Calculated properties

An O vacancy (2.1 Å into the orthorhombic Hf0.5Zr0.5O2 from the electrode's outer plane that the polarization points towards; nearest its centre are O at 1.8 Å, Zr at 2.2 Å and Zr at 2.3 Å) in a stack of orthorhombic Hf<sub>0.5</sub>Zr<sub>0.5</sub>O<sub>2</sub> sandwiched between W(001) electrodes with 6.0 additional O atoms/nm² was studied in PBEsol on r2SCAN geometries (remark: atoms' shifts narrowly missed their lab check; one small model of the interface; the stack has a lower, rebuilt form), where its change in initial-state W 4f binding energy caused by the defect at one atom 3.4 Å from its centre equals 0.16 eV, its change in initial-state Hf 4f binding energy caused by the defect at one atom 3.4 Å from its centre equals 0.20 eV, its defect-induced O 1s core-level binding energy shift (initial-state approximation, single atom at 3.6 Å from the defect centre, lower-valued of 2 groups there) equals 0.11 eV, its change in O 1s binding energy on introducing the defect (initial-state model, single atom, higher in value of 2 kinds of site 3.6 Å from the defect centre) equals 0.18 eV and its change in initial-state Zr 3d binding energy caused by the defect at one atom 3.7 Å from its centre equals 0.13 eV.